crystal & space group & case & theory & remark & result & measured \\
\hline
Ca2PdAuP2 & P-6m2 & - & HSE06 & - & calculated band gap 0.00 eV & - \\
Ba3SrAg4P2As2 & Cm & - & PBEsol & - & shear modulus (Hill average) 34.19 GPa; Young's modulus (Hill average) 85.31 GPa; highest zone-centre vibration of the computed cell 261.8 cm⁻¹; energy of mixing from Sr2Ag2PAs and Ba2Ag2PAs in the P-6m2 structure 3.898 meV/atom; Poisson's ratio (Hill average) 0.248; longitudinal speed of sound in a polycrystal 4.034 km/s & - \\
hexagonal Mg$_{3}$IrNi$_{2}$In$_{3}$ & P-62m & - & MACE-MPA-0 (machine-learned potential) & - & lowest optical phonon at the zone centre (negative if imaginary) 62.82 cm⁻¹ & - \\
tetragonal LiBaSH & P4/nmm & - & r2SCAN & - & electron effective mass 0.43 electron masses & - \\
triclinic IBrCl$_{2}$ & P-1 & - & HSE06+D3 & - & calculated band gap 2.71 eV & - \\
orthorhombic tridymite (SiO$_{2}$) & C222$_{1}$ & - & r2SCAN & - & calculated band gap 6.33 eV & SiO2 (phase not stated): band gap 9.0 eV (300 K) \\
orthorhombic Sc$_{3}$AlAsS$_{3}$ & Immm & - & PET-OMAD-S (machine-learned potential) & - & shear modulus (Hill average) 41.77 GPa; Young's modulus (Hill average) 107.9 GPa; highest zone-centre vibration of the computed cell 324.1 cm⁻¹; energy of mixing from Sc4AsS3 and Al4AsS3 in the I4/mmm structure 60.03 meV/atom; Poisson's ratio (Hill average) 0.291; longitudinal speed of sound in a polycrystal 6.043 km/s & - \\
MgZnO2 & Pmmn & +0.75% biaxial strain in the (100) plane & r2SCAN & - & volume 9.6 Å³ per atom & - \\
orthorhombic CN$_{2}$OS$_{2}$ & P2$_{1}$2$_{1}$2$_{1}$ & at a pressure of 2 GPa & r2SCAN+D3(BJ) & - & volume 15.4 Å³ per atom & - \\
tetragonal Cs$_{2}$TiBr$_{5}$I & I4mm & - & r2SCAN+rVV10 & - & hole mass (harmonic mean over directions) 0.822 m_e & - \\
triclinic LiI$_{2}$ & P-1 & - & r2SCAN50 & - & calculated smallest direct gap 4.404 eV & - \\
rhombohedral ZnMn$_{3}$Te$_{4}$ & R3m & - & PBEsol & not the ground state; without LO-TO splitting & highest zone-center phonon 203 cm⁻¹ & - \\
tetragonal MoRuSi & I4mm & - & r2SCAN & - & phonon-limited resistivity at 300 K 36.3 μΩ cm & - \\
SrCaAgBi & F-43m & - & PBEsol & - & lowest optical phonon at the zone centre (negative if imaginary) 56.77 cm⁻¹ & - \\
hexagonal Ta$_{5}$NbTe$_{6}$ & P-62m & - & PBEsol & - & volume 20.9 Å³ per atom & - \\
monoclinic BClBrI & P2$_{1}$/m & - & r2SCAN+D3(BJ) & - & electron effective mass 2.11 electron masses & - \\